With DFT (r2SCAN), we obtain for CaRhIn$_4$ (Pmma, no. 51) a K$_0$ of 68 GPa.